When Cs4H4SeS3 (Cm) is calculated with PBEsol, the highest zone-centre vibration of the computed cell is 2571 cm⁻¹.

We ran MACE-MPA-0 (machine-learned potential) on Ga3AlAs4 (Amm2) and found that its highest zone-centre vibration of the computed cell is 331.5 cm⁻¹.

We ran r²SCAN+D3(BJ) on YGaTe3 (Cmc2_1) and found that its highest zone-centre vibration of the computed cell is 224.0 cm⁻¹.

When Cs3RbAs4H4 (P1) is calculated with HSE06, the highest zone-centre vibration of the computed cell is 2047 cm⁻¹ and the energy of mixing from CsAsH and RbAsH in the C2/m structure is 2.675 meV/atom.

When CsKAgF5 (Pmmm) is calculated with r²SCAN (remark: doubtful), the highest zone-centre vibration of the computed cell is 507.1 cm⁻¹.

We ran PET-OMat-S (machine-learned potential) on VNi (P4/nmm) and found that its highest zone-centre vibration of the computed cell is 315.2 cm⁻¹.

We ran r²SCAN+D3(BJ) on Hg3SbAs2P3 (P31m) and found that its highest zone-centre vibration of the computed cell is 409.0 cm⁻¹ and its energy of mixing from HgAsP and HgSbP in the P3m1 structure is 3.024 meV/atom.

When Sc3GaO6 (R-3) is calculated with r²SCAN+D3(BJ), the highest zone-centre vibration of the computed cell is 701.5 cm⁻¹.

When LiNbSe3 (R3c) is calculated with r²SCAN, the highest zone-centre vibration of the computed cell is 310.0 cm⁻¹.

When Ag2ZnGeSe3S (Cm) is calculated with PBEsol, the highest zone-centre vibration of the computed cell is 334.4 cm⁻¹ and the energy of mixing from Ag2ZnGeS4 and Ag2ZnGeSe4 in the I-42m structure is 1.978 meV/atom.

We ran PET-OMat-S (machine-learned potential) on MnCuPtAu (Pmmm) (using the MnIrPtAu cell parameters) and found that its highest zone-centre vibration of the computed cell is 204.2 cm⁻¹.

When MgCdSe2 (I-42d) is calculated with r²SCAN, the highest zone-centre vibration of the computed cell is 290.9 cm⁻¹.

We ran r²SCAN on SrAlInSnO6 (R3) and found that its highest zone-centre vibration of the computed cell is 604.7 cm⁻¹ and its energy of mixing from SrIn2SnO6 and SrAl2SnO6 in the R-3 structure is 24.58 meV/atom.

We ran r²SCAN+D3(BJ)-ATM on BaSrCa2O4 (P4/mmm) and found that its highest zone-centre vibration of the computed cell is 389.7 cm⁻¹.

When BeZn3S4 (P-43m) is calculated with PBEsol+D3(BJ), the highest zone-centre vibration of the computed cell is 530.8 cm⁻¹, the Poisson's ratio (Hill average) is 0.302, the longitudinal speed of sound in a polycrystal is 5.967 km/s, the transverse speed of sound in a polycrystal is 3.176 km/s and the elastic Debye temperature is 407.7 K.

When MgMnPt2 (Pmmm) (uniaxial [110] strain of +0.75%) is calculated with PET-OMat-S (machine-learned potential), the highest zone-centre vibration of the computed cell is 294.4 cm⁻¹, the energy relative to the unstrained cell is 0.398 meV/atom and the uniaxial stress, positive in tension is 1.122 GPa.